Relaxed structures from a DFT study of Re on Zn's site in MgZnO2 (Pmc21)

They can include metastable forms and reference structures, such as a clean host or a free molecule. Learned potentials proposed many of the starting structures, and made any amorphous part.

A periodic cell (Mg16O32ReZn15, charge +3, atomic moments summing to 1.9 μB), relaxed in r2SCAN with forces of up to 0.32 eV/Å left:
64
Lattice="-6.5291 5.614 5.1527 -6.5291 5.614 -5.1527 -6.5291 -5.614 5.1527" pbc="T T T"
Mg -6.54 4.529 -2.638
Mg -9.779 4.667 -2.557
O -8.169 3.746 -1.984
O -4.898 3.769 -1.97
O -9.798 6.525 -1.955
Mg -13.089 0.938 0.047
Mg -9.765 0.937 0.047
Mg -6.522 0.959 -0.011
Mg -3.275 0.959 -0.011
Zn -8.152 3.748 -0.009
Zn -4.9 3.728 0.021
Zn -11.429 3.82 0.02
Mg -13.048 6.591 0.011
Mg -9.808 6.591 0.011
Zn -11.428 9.341 -0.018
O -8.157 1.866 0.581
O -4.899 1.85 0.596
O -13.066 4.697 0.579
O -9.79 4.697 0.578
O -6.529 4.692 0.626
O -11.428 7.485 0.609
O -13.058 10.303 0.581
O -11.426 1.857 0.837
Mg -9.785 -1.083 2.516
Zn -14.876 1.95 2.504
Zn -7.981 1.95 2.505
Mg -13.134 4.725 2.522
Mg -9.721 4.727 2.521
Mg -6.546 -0.946 2.595
Zn -4.898 1.867 2.572
Mg -16.336 4.653 2.602
Mg -6.518 4.653 2.603
Zn -14.681 7.487 2.587
Zn -11.428 7.487 2.582
Re -11.434 1.846 2.877
O -11.426 3.71 3.029
O -13.034 0.912 3.082
O -9.823 0.916 3.084
O -8.157 -1.866 3.168
O -4.899 -1.872 3.16
O -6.528 0.912 3.197
O -14.674 3.75 3.167
O -4.898 3.739 3.163
O -8.181 3.751 3.166
O -16.342 6.546 3.198
O -13.057 6.536 3.179
O -9.797 6.538 3.18
O -11.425 1.871 5.005
Zn -8.173 -1.866 5.143
Mg -13.137 0.902 5.193
Mg -9.716 0.899 5.196
Zn -14.694 3.744 5.154
Zn -8.161 3.743 5.154
Zn -11.427 3.833 5.305
O -8.169 -3.749 5.733
O -14.689 1.868 5.75
O -8.165 1.868 5.75
O -16.327 4.689 5.735
O -9.797 -0.925 5.779
O -13.062 4.691 5.763
O -9.793 4.691 5.763
Zn -14.703 1.875 7.739
Zn -11.427 1.873 8.024
O -13.042 0.933 8.35

A periodic cell (Mg16O32ReZn15, charge +1), relaxed in r2SCAN with forces of up to 0.15 eV/Å left:
64
Lattice="-6.5291 5.614 5.1527 -6.5291 5.614 -5.1527 -6.5291 -5.614 5.1527" pbc="T T T"
Mg -6.551 4.601 -2.631
Mg -9.79 4.674 -2.543
O -8.167 3.753 -1.987
O -4.898 3.785 -1.993
O -9.8 6.548 -1.961
Mg -13.041 0.972 0.033
Mg -9.817 0.974 0.031
Mg -6.535 0.975 -0.015
Mg -3.262 0.974 -0.016
Zn -11.429 3.7 0.015
Zn -8.16 3.758 -0.006
Zn -4.898 3.754 0.004
Mg -13.05 6.589 0.008
Mg -9.805 6.588 0.008
Zn -11.427 9.363 -0.021
O -8.166 1.877 0.562
O -4.899 1.867 0.577
O -13.045 4.698 0.579
O -9.811 4.697 0.578
O -6.533 4.7 0.619
O -11.427 7.494 0.6
O -13.062 10.311 0.568
O -11.43 1.846 0.784
Mg -9.776 -1.011 2.523
Zn -14.781 1.917 2.521
Zn -8.075 1.917 2.521
Mg -13.086 4.707 2.537
Mg -9.769 4.707 2.535
Mg -6.537 -0.939 2.61
Zn -4.898 1.872 2.565
Mg -16.328 4.672 2.596
Mg -6.526 4.673 2.596
Zn -14.708 7.489 2.586
Zn -11.427 7.502 2.581
Re -11.426 1.876 2.97
O -13.143 0.886 3.132
O -9.711 0.887 3.14
O -8.159 -1.861 3.164
O -4.899 -1.883 3.151
O -6.526 0.934 3.192
O -14.673 3.766 3.158
O -11.426 3.823 3.217
O -8.181 3.766 3.156
O -4.898 3.751 3.151
O -13.061 6.549 3.17
O -9.793 6.548 3.168
O -16.357 6.556 3.183
Zn -8.166 -1.856 5.146
Mg -13.102 0.93 5.147
Zn -8.171 3.748 5.149
Mg -9.752 0.929 5.153
Zn -14.684 3.748 5.151
Zn -11.428 3.864 5.271
O -11.427 1.894 5.539
O -8.162 -3.737 5.715
O -14.691 1.869 5.746
O -8.162 1.869 5.747
O -16.323 4.7 5.722
O -9.792 -0.915 5.773
O -13.085 4.731 5.788
O -9.77 4.73 5.787
Zn -14.676 1.875 7.738
Zn -11.429 1.871 7.673
O -13.028 0.943 8.338

A periodic cell (Mg16O32ReZn15, charge +1, atomic moments summing to 1.8 μB), relaxed in r2SCAN with forces of up to 0.25 eV/Å left:
64
Lattice="-6.5291 5.614 5.1527 -6.5291 5.614 -5.1527 -6.5291 -5.614 5.1527" pbc="T T T"
Mg -6.509 4.539 -2.639
Mg -9.773 4.676 -2.545
O -8.161 3.742 -1.987
O -4.899 3.679 -1.982
O -9.771 6.55 -1.981
Mg -6.554 0.977 0
Mg -3.245 0.976 -0.003
Zn -8.147 3.739 -0.003
Zn -4.899 3.732 0.003
Zn -11.427 3.753 -0.008
Mg -9.789 6.593 -0.019
Zn -11.43 9.318 -0.023
Mg -13.026 0.96 0.056
Mg -9.835 0.963 0.051
O -4.9 1.842 0.576
O -8.194 1.861 0.588
O -13.063 4.708 0.554
O -9.791 4.708 0.551
O -6.525 4.684 0.634
O -11.425 7.452 0.597
O -13.055 10.284 0.555
O -11.431 1.913 0.807
Mg -9.818 -1.072 2.519
Mg -13.146 4.741 2.508
Mg -9.709 4.74 2.504
Mg -6.554 -0.938 2.609
Zn -14.662 1.853 2.557
Zn -8.197 1.853 2.558
Zn -4.899 1.855 2.556
Mg -16.334 4.637 2.609
Mg -6.521 4.642 2.607
Zn -11.427 7.422 2.586
Zn -14.734 7.49 2.58
Re -11.422 2.098 2.947
O -4.898 -1.879 3.128
O -12.998 0.775 3.123
O -9.856 0.774 3.148
O -8.165 -1.873 3.163
O -6.556 0.937 3.172
O -14.674 3.733 3.156
O -8.181 3.733 3.153
O -4.899 3.722 3.159
O -11.426 4 3.163
O -16.374 6.537 3.189
O -13.104 6.554 3.181
O -9.749 6.553 3.178
Zn -8.177 -1.877 5.148
Mg -13.088 0.899 5.116
Mg -9.76 0.892 5.136
Mg -6.534 0.978 5.135
Zn -14.683 3.74 5.145
Zn -8.177 3.736 5.141
Zn -11.429 3.891 5.294
O -11.422 1.913 5.448
O -8.137 -3.752 5.741
O -14.667 1.853 5.729
O -8.182 1.852 5.735
O -16.334 4.676 5.712
O -9.799 -0.938 5.791
O -13.091 4.724 5.787
O -9.765 4.724 5.785
Zn -14.648 1.874 7.726
Zn -11.429 1.869 7.686
O -13.01 0.925 8.346

A periodic cell (Mg16O32ReZn15, charge -1, atomic moments summing to 1.8 μB), relaxed in r2SCAN with forces of up to 0.23 eV/Å left:
64
Lattice="-6.5291 5.614 5.1527 -6.5291 5.614 -5.1527 -6.5291 -5.614 5.1527" pbc="T T T"
Mg -6.464 4.518 -2.622
O -4.855 3.53 -2.049
O -8.154 3.755 -2.019
O -9.696 6.605 -2.04
Mg -6.546 0.961 -0.056
Zn -4.974 3.782 -0.055
Mg -9.76 6.613 -0.071
Mg -3.326 0.97 -0.04
Zn -8.151 3.763 -0.021
Zn -11.462 3.862 -0.018
Zn -11.416 9.355 -0.001
Mg -13.118 1.023 0.123
Mg -9.816 0.989 0.084
O -8.15 1.884 0.54
O -9.781 4.742 0.535
O -11.433 7.447 0.512
O -4.942 1.882 0.557
O -11.425 1.999 0.626
O -13.119 4.745 0.568
O -13.082 10.291 0.563
O -6.59 4.657 0.76
Mg -6.547 -0.913 2.529
Zn -14.478 1.935 2.53
Zn -8.111 1.9 2.531
Zn -4.842 1.903 2.54
Mg -13.147 4.604 2.537
Mg -9.775 4.619 2.497
Zn -11.425 7.326 2.497
Mg -9.853 -0.94 2.6
Mg -3.243 -0.895 2.552
Zn -14.739 7.454 2.567
Re -11.87 1.717 2.662
Mg -6.555 4.683 2.705
O -11.437 3.756 3.037
O -8.173 -1.814 3.13
O -9.691 0.964 3.097
O -6.485 0.952 3.141
O -13.099 6.487 3.13
O -9.793 6.452 3.148
O -4.897 -1.764 3.16
O -8.184 3.754 3.189
O -4.914 3.767 3.178
O -14.831 3.866 3.16
O -16.374 6.585 3.252
O -12.166 0.239 3.735
Zn -8.241 -1.796 5.124
Mg -9.889 1.001 5.053
Mg -6.577 0.988 5.106
Zn -14.731 3.749 5.117
Zn -11.461 3.753 5.084
Zn -8.223 3.743 5.161
Mg -13.047 0.932 5.353
O -8.281 -3.67 5.608
O -9.88 -0.85 5.718
O -8.223 1.858 5.73
O -13.076 4.707 5.705
O -9.846 4.712 5.731
O -14.696 1.881 5.792
O -11.432 1.947 5.837
O -16.359 4.715 5.779
Mg -9.883 -0.87 7.694
Zn -14.722 1.894 7.801
Zn -11.442 1.95 7.809
O -13.059 0.966 8.408

A periodic cell (Mg16O32ReZn15, charge +5), relaxed in r2SCAN with forces of up to 0.16 eV/Å left:
64
Lattice="-6.5291 5.614 5.1527 -6.5291 5.614 -5.1527 -6.5291 -5.614 5.1527" pbc="T T T"
Mg -6.535 4.438 -2.636
Mg -9.738 4.673 -2.601
O -8.177 3.73 -1.976
O -4.896 3.745 -1.945
O -9.799 6.497 -1.936
Zn -11.426 4.129 -0.149
Mg -9.684 0.867 -0.005
Mg -6.509 0.958 -0.028
Mg -3.282 0.958 -0.028
Zn -8.14 3.739 -0.017
Zn -4.897 3.686 0.039
Mg -13.068 6.61 0.023
Mg -9.784 6.609 0.025
Zn -11.426 9.303 -0.021
O -4.896 1.82 0.618
O -8.158 1.853 0.588
O -13.07 4.689 0.58
O -9.782 4.688 0.581
O -6.52 4.678 0.621
O -11.426 7.46 0.614
O -13.051 10.282 0.599
O -11.427 1.648 1.061
Mg -9.787 -1.175 2.517
Zn -14.99 1.995 2.475
Zn -7.86 1.995 2.474
Mg -13.174 4.736 2.514
Mg -9.675 4.734 2.515
Mg -6.583 -0.94 2.551
Zn -4.895 1.846 2.586
Mg -6.492 4.641 2.595
Zn -14.677 7.483 2.591
Zn -11.425 7.471 2.582
Re -11.425 1.798 2.872
O -11.425 3.592 2.928
O -4.896 -1.842 3.082
O -12.972 0.913 3.093
O -9.881 0.914 3.092
O -8.144 -1.882 3.175
O -6.521 0.884 3.215
O -14.689 3.747 3.161
O -8.16 3.746 3.162
O -4.896 3.715 3.172
O -16.351 6.54 3.179
O -13.059 6.53 3.171
O -9.791 6.53 3.171
O -11.427 1.898 4.904
Mg -6.639 -4.748 5.147
Zn -8.182 -1.874 5.134
Zn -14.714 3.721 5.138
Zn -8.138 3.719 5.139
Mg -13.126 0.895 5.283
Mg -9.726 0.895 5.281
Zn -11.425 3.851 5.426
O -8.164 -3.759 5.741
O -13.077 4.672 5.718
O -9.774 4.672 5.719
O -9.802 -0.937 5.773
O -14.672 1.871 5.758
O -8.181 1.869 5.758
O -16.331 4.668 5.751
Mg -9.829 -0.973 7.747
Zn -14.703 1.871 7.743
Zn -11.426 1.893 8.081
O -13.029 0.927 8.331

A periodic cell (Mg16O32ReZn15, atomic moments summing to 2.8 μB), relaxed in r2SCAN with forces of up to 0.16 eV/Å left:
64
Lattice="-6.5291 5.614 5.1527 -6.5291 5.614 -5.1527 -6.5291 -5.614 5.1527" pbc="T T T"
Mg -6.483 4.485 -2.596
Mg -9.762 4.718 -2.593
O -9.66 6.61 -2.054
O -4.849 3.591 -2.019
O -8.168 3.736 -2.006
Mg -3.328 0.961 -0.054
Mg -9.744 6.614 -0.077
Mg -6.549 0.973 -0.036
Zn -8.159 3.747 -0.012
Zn -4.958 3.76 -0.029
Zn -11.46 3.869 -0.029
Zn -11.413 9.357 0.007
Mg -9.81 0.975 0.071
O -9.788 4.736 0.539
O -11.415 7.456 0.524
O -8.168 1.872 0.569
O -4.929 1.867 0.568
O -13.111 4.742 0.565
O -13.066 10.337 0.594
O -11.447 1.977 0.663
O -6.575 4.605 0.764
Zn -14.529 1.988 2.426
Mg -6.537 -0.914 2.529
Zn -4.836 1.887 2.548
Mg -9.771 4.626 2.5
Mg -13.153 4.665 2.528
Zn -11.418 7.377 2.508
Mg -9.826 -0.959 2.585
Re -11.891 1.806 2.643
Zn -8.145 1.868 2.555
Zn -14.738 7.449 2.574
Mg -6.555 4.625 2.702
O -8.158 -1.82 3.117
O -9.78 0.946 3.107
O -6.494 0.948 3.144
O -11.454 3.74 3.053
O -13.083 6.519 3.145
O -9.799 6.461 3.135
O -4.891 -1.779 3.157
O -8.201 3.73 3.205
O -4.905 3.747 3.193
O -14.799 3.857 3.16
O -16.374 6.571 3.251
O -12.429 0.366 3.684
Zn -8.235 -1.79 5.101
Mg -9.844 0.993 5.085
Mg -6.552 0.992 5.108
Zn -14.718 3.754 5.125
Mg -6.6 -4.601 5.165
Zn -8.193 3.749 5.178
Zn -11.439 3.775 5.154
Mg -13.03 0.887 5.469
O -8.268 -3.68 5.55
O -9.868 -0.859 5.73
O -8.194 1.862 5.736
O -13.066 4.71 5.705
O -9.821 4.714 5.737
O -14.672 1.881 5.765
O -11.409 1.938 5.807
O -16.348 4.711 5.774
Mg -9.877 -0.89 7.708
Zn -14.735 1.898 7.772
Zn -11.42 1.944 7.788
O -13.053 0.94 8.324

A periodic cell (Mg16O32ReZn15, charge +2, atomic moments summing to 1 μB), relaxed in r2SCAN with forces of up to 0.24 eV/Å left:
64
Lattice="-6.5291 5.614 5.1527 -6.5291 5.614 -5.1527 -6.5291 -5.614 5.1527" pbc="T T T"
Mg -6.553 4.589 -2.629
Mg -9.79 4.678 -2.555
O -8.171 3.758 -1.985
O -4.9 3.804 -1.981
O -9.798 6.543 -1.957
Mg -13.068 0.96 0.048
Mg -9.788 0.96 0.04
Mg -6.526 0.966 -0.008
Mg -3.273 0.967 -0.008
Zn -4.9 3.746 0.014
Zn -8.16 3.757 -0.007
Mg -13.043 6.597 0.011
Mg -9.81 6.597 0.013
Zn -11.429 9.363 -0.014
Zn -11.427 3.767 0.059
O -8.159 1.874 0.572
O -4.9 1.866 0.59
O -13.064 4.71 0.58
O -9.791 4.711 0.582
O -6.532 4.697 0.624
O -11.427 7.503 0.61
O -13.065 10.314 0.58
O -11.427 1.862 0.764
Mg -9.774 -1.036 2.52
Zn -14.832 1.949 2.515
Zn -8.012 1.952 2.513
Mg -13.099 4.71 2.532
Mg -9.762 4.713 2.533
Mg -6.538 -0.936 2.6
Zn -4.896 1.875 2.572
Mg -16.333 4.663 2.602
Mg -6.525 4.667 2.599
Zn -14.675 7.497 2.59
Zn -11.431 7.514 2.586
Re -11.416 1.794 2.924
O -13.115 0.931 3.12
O -9.737 0.922 3.127
O -11.431 3.743 3.102
O -8.156 -1.859 3.167
O -4.899 -1.861 3.174
O -6.525 0.93 3.195
O -14.677 3.77 3.166
O -8.182 3.77 3.164
O -4.901 3.753 3.161
O -13.051 6.543 3.18
O -9.807 6.546 3.179
O -16.342 6.558 3.181
Zn -8.166 -1.859 5.146
O -11.424 1.867 5.136
Mg -13.132 0.917 5.183
Mg -9.721 0.914 5.204
Zn -14.683 3.75 5.154
Zn -11.429 3.841 5.226
Zn -8.17 3.751 5.154
O -8.17 -3.74 5.724
O -16.32 4.702 5.731
O -9.794 -0.923 5.78
O -14.696 1.876 5.756
O -8.155 1.876 5.756
O -13.064 4.71 5.776
O -9.792 4.709 5.772
Zn -14.706 1.878 7.742
Zn -11.431 1.889 7.965
O -13.044 0.942 8.343

A periodic cell (Mg16O32ReZn15, charge +1, atomic moments summing to 1.8 μB), relaxed in r2SCAN with forces of up to 0.27 eV/Å left:
64
Lattice="-6.5291 5.614 5.1527 -6.5291 5.614 -5.1527 -6.5291 -5.614 5.1527" pbc="T T T"
Mg -6.521 4.714 -2.614
O -8.148 3.815 -2.004
O -4.912 3.772 -2.001
O -9.798 6.549 -1.984
Mg -13.05 0.989 0.033
Mg -9.811 0.987 -0.025
Mg -6.533 0.957 -0.02
Mg -3.279 0.964 -0.04
Zn -11.436 3.746 0.006
Zn -8.167 3.777 -0.021
Zn -4.908 3.754 -0.007
Mg -9.791 6.589 -0.01
Zn -11.447 9.372 -0.018
O -8.168 1.881 0.548
O -13.075 4.714 0.544
O -4.908 1.868 0.562
O -9.812 4.704 0.571
O -6.536 4.736 0.579
O -11.411 7.501 0.583
O -13.066 10.339 0.579
O -11.417 1.874 0.775
Mg -9.776 -1.073 2.509
Zn -14.777 1.944 2.506
Zn -8.045 1.947 2.506
Zn -4.884 1.885 2.547
Mg -9.846 4.65 2.533
Mg -13.15 4.691 2.507
Mg -6.538 -0.945 2.59
Mg -3.268 -0.931 2.564
Mg -6.55 4.697 2.563
Zn -14.665 7.542 2.605
Zn -11.445 7.49 2.567
Re -11.166 1.757 2.878
O -8.152 -1.896 3.139
O -4.895 -1.872 3.149
O -13.094 1.066 3.082
O -11.556 3.745 3.116
O -8.195 3.782 3.148
O -9.816 6.516 3.144
O -16.348 6.581 3.128
O -6.516 0.938 3.16
O -14.735 3.786 3.163
O -4.945 3.758 3.153
O -13.068 6.533 3.168
O -9.586 0.776 3.277
Zn -8.178 -1.867 5.117
Mg -13.082 0.973 5.093
Mg -6.5 0.986 5.13
Zn -14.69 3.752 5.14
Zn -8.163 3.764 5.145
Zn -11.447 3.822 5.156
Mg -9.678 0.894 5.314
O -11.37 1.86 5.508
O -8.183 -3.743 5.69
O -14.681 1.872 5.732
O -16.33 4.726 5.713
O -9.808 4.707 5.735
O -9.797 -0.962 5.803
O -8.107 1.898 5.767
O -13.073 4.708 5.769
Zn -14.69 1.838 7.723
Zn -11.442 1.897 7.658
Mg -9.843 -0.947 7.769
O -13.02 0.952 8.336

A periodic cell (Mg16O32ReZn15, charge +1, atomic moments summing to 1.8 μB), relaxed in r2SCAN with forces of up to 0.20 eV/Å left:
64
Lattice="-6.5291 5.614 5.1527 -6.5291 5.614 -5.1527 -6.5291 -5.614 5.1527" pbc="T T T"
Mg -6.551 4.497 -2.621
Mg -9.787 4.63 -2.553
O -8.176 3.674 -2.001
O -4.883 3.735 -1.987
O -9.806 6.513 -1.981
Mg -6.504 0.932 -0.025
Mg -3.261 0.925 -0.007
Mg -13.035 0.96 -0.012
Mg -9.787 0.951 0.046
Zn -11.407 3.726 0.014
Zn -8.137 3.709 -0.022
Zn -4.883 3.729 0.008
Mg -9.815 6.566 -0.009
Zn -11.402 9.341 0.001
O -8.129 1.834 0.553
O -4.88 1.842 0.579
O -13.038 4.671 0.587
O -9.766 4.681 0.564
O -11.439 7.466 0.592
O -13.047 10.312 0.584
O -6.523 4.62 0.667
O -11.409 1.852 0.768
Zn -14.813 1.914 2.518
Zn -8.087 1.908 2.521
Mg -13.013 4.614 2.548
Mg -9.708 4.649 2.527
Mg -6.527 -0.965 2.575
Mg -9.806 -0.935 2.556
Zn -4.908 1.856 2.565
Mg -6.487 4.631 2.634
Mg -16.308 4.665 2.573
Zn -14.695 7.406 2.58
Zn -11.408 7.455 2.574
Re -11.721 1.714 2.847
O -9.786 1.037 3.08
O -11.309 3.685 3.128
O -4.901 -1.899 3.168
O -8.178 -1.83 3.165
O -6.53 0.904 3.178
O -14.665 3.747 3.161
O -8.122 3.749 3.181
O -4.853 3.727 3.171
O -16.359 6.526 3.207
O -13.035 6.48 3.159
O -9.79 6.494 3.181
O -13.266 0.737 3.318
Zn -8.157 -1.863 5.147
Mg -9.783 0.953 5.102
Mg -6.532 0.94 5.152
Zn -14.688 3.74 5.158
Zn -8.155 3.724 5.157
Zn -11.399 3.774 5.18
Mg -13.159 0.871 5.36
O -11.474 1.833 5.603
O -8.156 -3.763 5.712
O -9.787 -0.901 5.741
O -8.173 1.839 5.74
O -13.037 4.673 5.744
O -14.743 1.872 5.782
O -16.314 4.69 5.752
O -9.778 4.675 5.778
Zn -11.411 1.863 7.685
Zn -14.726 1.897 7.772
O -13.044 0.931 8.299

A periodic cell (Mg16O32ReZn15, charge +1, atomic moments summing to 1.9 μB), relaxed in r2SCAN with forces of up to 0.23 eV/Å left:
64
Lattice="-6.5291 5.614 5.1527 -6.5291 5.614 -5.1527 -6.5291 -5.614 5.1527" pbc="T T T"
Mg -6.482 4.504 -2.56
Mg -9.745 4.725 -2.594
O -4.857 3.627 -1.99
O -8.168 3.753 -1.991
O -9.626 6.605 -2.032
Zn -11.474 3.911 -0.085
Mg -9.746 6.595 -0.051
Mg -6.543 0.983 -0.021
Mg -3.329 0.96 -0.049
Zn -8.171 3.738 -0.007
Zn -4.914 3.731 -0.004
Zn -11.429 9.355 0.002
Mg -9.754 0.911 0.062
O -11.412 7.455 0.533
O -8.166 1.873 0.58
O -4.918 1.856 0.595
O -13.095 4.727 0.582
O -9.826 4.691 0.584
O -13.069 10.339 0.634
O -11.472 1.829 0.658
O -6.556 4.623 0.672
Zn -14.558 2.038 2.403
Mg -6.557 -0.909 2.547
Re -11.858 1.992 2.507
Mg -9.766 4.641 2.549
Mg -13.2 4.71 2.546
Zn -11.427 7.408 2.513
Mg -9.816 -0.975 2.586
Zn -8.138 1.859 2.564
Zn -4.82 1.875 2.574
Mg -6.552 4.607 2.622
Zn -14.743 7.477 2.572
O -8.155 -1.843 3.131
O -4.889 -1.798 3.133
O -9.777 0.928 3.085
O -9.811 6.476 3.142
O -6.484 0.945 3.163
O -11.509 3.725 3.17
O -8.19 3.734 3.196
O -4.916 3.747 3.183
O -14.806 3.851 3.178
O -13.086 6.545 3.158
O -16.362 6.569 3.258
O -12.494 0.583 3.52
Mg -6.648 -4.673 5.08
Zn -8.225 -1.809 5.105
Mg -9.825 0.98 5.067
Mg -6.55 0.994 5.125
Zn -14.728 3.729 5.142
Zn -8.175 3.745 5.174
Zn -11.452 3.786 5.33
Mg -13.017 0.898 5.415
O -8.25 -3.708 5.563
O -9.842 -0.867 5.738
O -8.193 1.864 5.737
O -13.093 4.717 5.726
O -9.807 4.715 5.739
O -14.662 1.858 5.752
O -11.397 1.913 5.787
O -16.349 4.673 5.78
Mg -9.883 -0.89 7.715
Zn -14.735 1.891 7.751
Zn -11.403 1.911 7.769
O -13.052 0.917 8.272

A periodic cell (Mg40O80ReZn39, charge +3, atomic moments summing to 1.9 μB), relaxed in r2SCAN with forces of up to 0.23 eV/Å left:
160
Lattice="13.0582 0 0 6.5291 5.614 -10.3053 6.5291 11.228 5.1527" pbc="T T T"
O 8.161 7.464 -9.406
Mg 6.51 4.516 -7.79
Mg 9.812 4.516 -7.788
Zn 11.621 7.558 -7.79
Zn 17.758 7.559 -7.791
Mg 9.874 10.359 -7.765
Mg 19.503 10.357 -7.768
Mg 13.066 4.635 -7.731
Mg 16.312 4.638 -7.73
Zn 14.685 7.475 -7.717
Mg 13.075 10.287 -7.715
Mg 16.302 10.286 -7.713
Re 8.156 7.463 -7.398
O 21.219 9.333 -7.26
O 6.555 6.521 -7.191
O 9.763 6.523 -7.19
O 13.062 12.16 -7.151
O 13.059 6.505 -7.094
O 16.317 6.509 -7.094
O 11.413 9.362 -7.136
O 14.687 9.351 -7.133
O 17.965 9.363 -7.135
O 16.314 12.159 -7.15
O 19.589 12.162 -7.109
O 22.845 12.163 -7.108
O 8.163 7.498 -5.285
Zn 14.688 3.743 -5.157
Mg 13.066 12.204 -5.167
Mg 16.315 12.203 -5.166
Zn 14.692 14.952 -5.208
Zn 17.965 14.981 -5.176
Zn 24.47 14.983 -5.173
Zn 4.874 3.723 -5.128
Zn 8.158 3.707 -5.149
Zn 11.446 3.72 -5.126
Mg 6.459 6.521 -5.074
Mg 9.865 6.519 -5.074
Mg 13.078 6.554 -5.117
Mg 16.302 6.557 -5.118
Zn 11.465 9.368 -5.135
Zn 14.688 9.365 -5.137
Zn 17.922 9.368 -5.134
Mg 19.576 12.22 -5.138
Mg 22.864 12.221 -5.137
Zn 21.217 14.977 -5.144
Zn 8.163 9.456 -4.955
O 6.535 4.683 -4.55
O 9.785 4.68 -4.551
O 11.435 7.482 -4.571
O 14.689 7.488 -4.557
O 17.947 7.483 -4.57
O 9.812 10.316 -4.555
O 13.061 10.332 -4.551
O 16.32 10.33 -4.553
O 19.573 10.316 -4.554
O 11.442 13.109 -4.561
O 14.691 13.104 -4.56
O 17.94 13.108 -4.561
O 21.22 13.091 -4.557
O 13.072 15.925 -4.566
O 16.309 15.927 -4.565
O 13.061 4.688 -4.53
O 16.316 4.689 -4.532
O 19.579 15.93 -4.542
O 22.855 15.93 -4.542
Zn 4.891 1.855 -2.565
Zn 8.163 1.86 -2.571
Zn 11.436 1.853 -2.567
Zn 14.692 1.858 -2.607
Mg 6.525 4.617 -2.576
Mg 9.795 4.616 -2.577
Mg 13.068 4.636 -2.566
Mg 16.31 4.638 -2.566
Zn 11.47 7.493 -2.565
Zn 14.688 7.494 -2.57
Zn 17.915 7.495 -2.563
Mg 9.828 10.294 -2.559
Mg 13.067 10.286 -2.569
Mg 16.314 10.286 -2.57
Mg 19.556 10.294 -2.559
Zn 11.431 13.092 -2.571
Zn 14.695 13.072 -2.573
Zn 17.963 13.09 -2.57
Zn 21.226 13.101 -2.569
Zn 8.165 7.483 -2.15
O 4.888 3.744 -1.985
O 8.16 3.747 -1.975
O 11.431 3.742 -1.987
O 6.522 6.517 -2.011
O 9.806 6.515 -2.01
O 13.066 6.512 -1.979
O 16.315 6.515 -1.98
O 8.163 9.382 -2.048
O 11.435 9.361 -1.993
O 14.691 9.368 -1.99
O 17.947 9.363 -1.992
O 9.8 12.153 -1.976
O 13.059 12.157 -1.965
O 16.329 12.157 -1.966
O 19.592 12.152 -1.977
O 11.412 14.983 -1.965
O 14.69 14.992 -1.986
O 17.967 14.981 -1.964
O 21.219 14.977 -1.981
O 14.69 3.717 -1.933
Mg 3.27 0.946 0.019
Mg 6.539 0.944 -0.02
Mg 9.782 0.944 -0.019
Mg 13.052 0.946 0.02
Zn 4.903 3.745 -0.019
Zn 8.164 3.735 0.008
Zn 11.415 3.746 -0.021
Zn 14.69 3.795 0.013
Mg 6.489 6.537 0.014
Mg 9.832 6.538 0.015
Mg 13.067 6.583 -0.014
Mg 16.312 6.583 -0.014
Zn 8.161 9.408 0.035
Zn 11.44 9.359 0.007
Zn 14.693 9.359 0.002
Zn 17.941 9.358 0.01
Mg 9.8 12.193 -0.008
Mg 13.058 12.177 0.011
Mg 16.325 12.177 0.009
Mg 19.585 12.191 -0.009
O 8.161 7.468 0.477
O 4.893 1.857 0.595
O 8.161 1.853 0.609
O 11.429 1.857 0.594
O 3.266 4.694 0.601
O 6.522 4.678 0.618
O 9.8 4.679 0.62
O 13.055 4.693 0.599
O 11.436 7.469 0.584
O 14.69 7.47 0.594
O 17.944 7.468 0.584
O 9.799 10.317 0.59
O 13.061 10.304 0.6
O 16.321 10.306 0.601
O 19.581 10.316 0.591
O 11.425 13.081 0.604
O 14.692 13.08 0.595
O 17.959 13.078 0.603
O 21.22 13.087 0.581
Zn 8.159 7.488 2.518
Zn 4.897 7.51 2.576
Zn 11.42 7.508 2.575
Zn 14.688 7.514 2.579
Mg 9.796 10.291 2.57
Mg 13.063 10.277 2.569
Mg 16.315 10.277 2.57
Mg 19.583 10.291 2.571
O 8.161 9.362 3.115
O 11.423 9.382 3.152
O 14.689 9.378 3.175
O 17.955 9.383 3.154
O 13.055 12.148 3.176
O 16.328 12.148 3.177
O 9.773 12.157 3.221
O 19.61 12.157 3.222
